r²SCAN molecular dynamics run on α-cristobalite SiO2(101) slab bearing 4.9 chlorine atoms per square nanometer, recoil ejection of SiCl from the surface, kick along the outward normal to the group SiCl as a whole, which has 3 Si-O bonds to the surface and whose Si lies 1.88 Å below the highest atom, 1.63 nm² cell at 0 K, one trajectory after a recoil of 39.05 eV finished: largest substrate-atom displacement u_max at the instant the emitted SiCl gets clear = 0.72 Å
r²SCAN molecular dynamics run on GaAs(110), with one OH on each top Ga and one H on each top As, recoil ejection of AsH from the surface, kick along the outward normal to the group AsH as a whole, which has 3 As-Ga bonds to the surface and whose As lies 2.08 Å below the highest atom, 1.35 nm² cell at 0 K, one trajectory after a recoil of 8.669 eV finished: largest substrate-atom displacement u_max at the instant the emitted AsH gets clear = 0.89 Å